Simulation summary

formula  space group  case  theory  nucleus-to-nucleus film thickness excluding hydrogen atoms [Å]  d_min (non-H atoms only) [Å]
SiGe  P-6m2  (11-20) surface, 11.7 Å film, hydrogen-capped  r²SCAN  9.728  2.354
lonsdaleite-type Sn  -  (0001) surface, 7.7 Å thick hydrogen-passivated film  PBE  4.679  2.855
diamond cubic Si  Fd-3m  (110) surface, 7.7 Å thick hydrogen-passivated film  PBEsol  5.725  2.341
diamond-cubic Ge  Fd-3m  (110) surface, 6.0 Å film, hydrogen-capped  PBEsol  3.935  2.441
ordered Sn0.5Ge0.5  Imm2  (010) surface, 7.2 Å thick hydrogen-passivated film  PBE  4.367  2.486
2H-SiC  P63mc  (10-10) surface, 8.0 Å film, hydrogen-capped  PBE  6.199  1.881